DFT results

formula  symmetry  theory  effective mass of holes in the b direction [m_e]  hole eff. mass (a direction) [m_e]  mh* (⊥ ab plane) [m_e]
Sr2NiUO6  P21/c  r2SCAN+U  1.0  1.6  3.9